Crystal & Symmetry & Theory & Remark & Lattice thermal conductivity along a at 300 K by the Boltzmann equation in r2SCAN+U [W/(m K)] & Lattice thermal conductivity along b at 300 K by the Boltzmann equation in r2SCAN+U [W/(m K)] & Lattice thermal conductivity along c at 300 K by the Boltzmann equation in r2SCAN+U [W/(m K)] & Lattice thermal conductivity in its best direction at 300 K by the Boltzmann equation in r2SCAN+U [W/(m K)] & Mean lattice thermal conductivity with one isotope of each element at 300 K by the Boltzmann equation in r2SCAN+U [W/(m K)] \\
\hline
BiMnVO5 & P-1 & r²SCAN+U & without scattering by spins & 3.34 & 2.95 & 3.51 & 3.90 & 3.27 \\